Calculated properties

ωB97M-V//r2SCAN+rVV10 predicts that bis(ethylcyclopentadienyl)ruthenium adsorbed on a full inhibitor layer of butyltrihydroxysilane (bound by Si(nBu)(OH)3 + H* → SiC4H11O2* + H2O; 2.8 per nm²) on amorphous SiO₂ with 4.1 OH per 100 Å² of surface (1.45 nm² cell) (remark: not checked against measurements; one patch of a glass that a learned potential made; the slab has a lower form) has a molecular adsorption energy (negative if bound) of -1.04 eV.